compound  symmetry  theory  result
Fe₂Pd₄Au₃  C2/m  r²SCAN+SOC  m_orb(Fe) for M ∥ [1 0 2̄] 0.068 Bohr magnetons; orbital magnetic moment of iron with spins along the b axis 0.027 Bohr magnetons
FePd₆Bi  P4/mmm  r²SCAN+SOC  mL(Fe) with spins along the c direction 0.053 Bohr magnetons; m_orb(Fe) for M ∥ [110] 0.061 Bohr magnetons
Na₂Cr₂SnSe₆  C2/m  r²SCAN+SOC  orbital moment of Cr with magnetisation in the [1 0 −0.47] direction -0.003 Bohr magnetons; orbital magnetic moment of chromium with spins along the b axis -0.003 Bohr magnetons
ScFe₂B₂C  I4/mmm  r²SCAN+SOC  mL(Fe) with spins along the c direction 0.037 Bohr magnetons; mL(Fe) with spins along the a direction 0.042 Bohr magnetons
Fe₂Ir₉Zn  P4/mmm  r²SCAN+SOC  mL(Fe) with spins along the a direction 0.069 Bohr magnetons; mL(Fe) with spins along the c direction 0.077 Bohr magnetons
MnCrGeO₆  P4₂nm  r²SCAN+SOC  mL(Mn) with spins along the c direction -0.013 Bohr magnetons
Y₂Co₂Cu  C2/c  r²SCAN+SOC  orbital moment of Y with magnetisation in the [0.32 0 1] direction -0.005 Bohr magnetons; orbital moment of Co with magnetisation in the [0.32 0 1] direction 0.073 Bohr magnetons
V2NiPd8  C2/m  r²SCAN+SOC  orbital moment of V with magnetisation in the [−0.24 0 1] direction 0.025 Bohr magnetons; orbital moment of Ni with magnetisation in the [−0.24 0 1] direction 0.066 Bohr magnetons; orbital moment of V with magnetisation in the [0.62 0 1] direction 0.014 Bohr magnetons; orbital moment of Ni with magnetisation in the [0.62 0 1] direction 0.082 Bohr magnetons
CuCrHfS4  Imma  r²SCAN+SOC  orbital magnetic moment of chromium with spins along the b axis -0.017 Bohr magnetons; mL(Cr) with spins along the a direction -0.018 Bohr magnetons
Mg₂MoNi₉  R3m  r²SCAN+SOC  mL(Mo) with spins along the c direction 0.003 Bohr magnetons; mL(Mo) with spins along the a direction 0.000 Bohr magnetons
MnFe₂B₄  Immm  r²SCAN+SOC  orbital magnetic moment of manganese with spins along the b axis 0.009 Bohr magnetons; orbital magnetic moment of iron with spins along the b axis 0.040 Bohr magnetons; orbital moment of Mn with magnetisation in the [0.89 0 1] direction 0.002 Bohr magnetons; orbital moment of Fe with magnetisation in the [0.89 0 1] direction 0.031 Bohr magnetons
YMnSi  Pnma  r²SCAN+SOC  mL(Y) with spins along the c direction -0.003 Bohr magnetons; mL(Mn) with spins along the c direction 0.007 Bohr magnetons; mL(Y) with spins along the a direction 0.001 Bohr magnetons; mL(Mn) with spins along the a direction 0.014 Bohr magnetons
FeTa₂S₄  P3̄m1  r²SCAN+SOC  mL(Fe) with spins along the c direction 0.103 Bohr magnetons; mL(Ta) with spins along the c direction -0.008 Bohr magnetons; mL(Fe) with spins along the a direction 0.065 Bohr magnetons; mL(Ta) with spins along the a direction 0.000 Bohr magnetons
Fe₃Rh₂Pt₃  Immm  r²SCAN+SOC  mL(Rh) with spins along the a direction 0.033 Bohr magnetons; mL(Rh) with spins along the c direction 0.049 Bohr magnetons
Ni8Pt  I4/mmm  r²SCAN+SOC  mL(Pt) with spins along the c direction 0.111 Bohr magnetons
ScFeNiP₂  I4̄m2  r²SCAN+SOC  mL(Fe) with spins along the c direction 0.030 Bohr magnetons; mL(Fe) with spins along the a direction 0.024 Bohr magnetons
K₃Mn₂Cl₇  I4/mmm  r²SCAN+SOC  mL(Mn) with spins along the c direction 0.005 Bohr magnetons; m_orb(Mn) for M ∥ [1 1̄ 0] 0.005 Bohr magnetons
Ti2Co2In  Immm  r²SCAN+SOC  mL(Ti) with spins along the a direction -0.010 Bohr magnetons
Sc₅Fe₂Cu  I4/mcm  r²SCAN+SOC  mL(Fe) with spins along the c direction 0.044 Bohr magnetons; mL(Fe) with spins along the a direction 0.046 Bohr magnetons
SrMnSb2  P4/nmm  r²SCAN+SOC  mL(Mn) with spins along the c direction 0.033 Bohr magnetons; mL(Mn) with spins along the a direction 0.027 Bohr magnetons
MnNiGe  P4/nmm  r²SCAN+SOC  mL(Mn) with spins along the c direction 0.019 Bohr magnetons; mL(Ni) with spins along the c direction 0.014 Bohr magnetons; mL(Ge) with spins along the c direction 0.002 Bohr magnetons; mL(Mn) with spins along the a direction 0.013 Bohr magnetons; mL(Ni) with spins along the a direction 0.011 Bohr magnetons; mL(Ge) with spins along the a direction 0.002 Bohr magnetons
SnVS2  R-3m  r²SCAN+SOC  orbital moment of V with magnetisation in the [0.05 0.11 1] direction -0.030 Bohr magnetons
Zr₂Fe₃Al  P6₃/mmc  r²SCAN+SOC  mL(Zr) with spins along the c direction -0.016 Bohr magnetons; mL(Fe) with spins along the c direction 0.049 Bohr magnetons; mL(Al) with spins along the c direction 0.000 Bohr magnetons; mL(Zr) with spins along the a direction -0.016 Bohr magnetons; mL(Fe) with spins along the a direction 0.050 Bohr magnetons; mL(Al) with spins along the a direction -0.005 Bohr magnetons
Y2Co17  R-3m  r²SCAN+SOC  mL(Y) with spins along the c direction -0.024 Bohr magnetons; mL(Y) with spins along the a direction -0.023 Bohr magnetons
FeRhSi  P4/nmm  r²SCAN+SOC  mL(Fe) with spins along the c direction 0.046 Bohr magnetons; mL(Rh) with spins along the c direction 0.011 Bohr magnetons; mL(Fe) with spins along the a direction 0.042 Bohr magnetons; mL(Rh) with spins along the a direction 0.014 Bohr magnetons
C₁₅H₁₃Br₂MnN₃  P1̄  r²SCAN+SOC  orbital moment of Mn with magnetisation in the [1 0.33 0.22] direction 0.009 Bohr magnetons; orbital moment of Mn with magnetisation in the [0.26 −0.14 1] direction 0.008 Bohr magnetons
LiGa₄VO₈  C2/m  r²SCAN+SOC  orbital moment of V with magnetisation in the [0.13 0 1] direction -0.033 Bohr magnetons
NiAs-type MnBi  -  r²SCAN+SOC  mL(Bi) with spins along the c direction 0.055 Bohr magnetons; mL(Bi) with spins along the a direction 0.067 Bohr magnetons
V6Fe5Ru  Immm  r²SCAN+SOC  mL(Ru) with spins along the a direction 0.024 Bohr magnetons; mL(Ru) with spins along the c direction 0.020 Bohr magnetons
TaMn2B4  Immm  r²SCAN+SOC  mL(Ta) with spins along the a direction -0.014 Bohr magnetons; mL(Mn) with spins along the a direction 0.040 Bohr magnetons; orbital magnetic moment of tantalum with spins along the b axis -0.008 Bohr magnetons
CaCo₃Rh₃As₄  P6̄m2  r²SCAN+SOC  mL(Co) with spins along the c direction 0.041 Bohr magnetons; mL(Co) with spins along the a direction 0.043 Bohr magnetons
Y₂Co₃NiAs₄  P4̄m2  r²SCAN+SOC  mL(Y) with spins along the c direction -0.003 Bohr magnetons; mL(Y) with spins along the a direction -0.003 Bohr magnetons